DFT results

α-cristobalite SiO2(101) surface with 4.9 single silanol groups per nm², band of the Si-O stretch of OH bonded to Si (mixed with the motion of the slab's own bonds; the lower in wavenumber of 2 such; one mode per cell) at the reacting site after the step O-H* + SiH3(NiPr2) → O-SiH3* + HNiPr2, 1.6 nm² cell by DFT (PBEsol) (remark: not checked against measurements; another conformer than in r2SCAN+rVV10; the product may have lower forms) => out-of-plane IR intensity per cell 23 km/mol